Calculations on an In atom (bonded to 4 O; 3.94 Å from the defect) at an O vacancy (charge 0; the missing O was bonded to 1 In, 1 Ga and 1 Zn; nearest metals Zn at 1.7 Å, In at 1.7 Å, Ga at 2.8 Å, In at 3.1 Å and Ga at 3.3 Å) in low-density a-InGaZnO4 (ρ = 5.24 g/cm³) with r²SCAN (remark: not checked against measurements; a learned potential made the glass; with the core hole its sign may differ) yield an initial-state In 1s binding-energy shift (relative to its element's mean in the defect-free film) of 0.40 eV and an initial-state In 1s binding-energy shift (relative to the same atom without the defect) of -0.05 eV.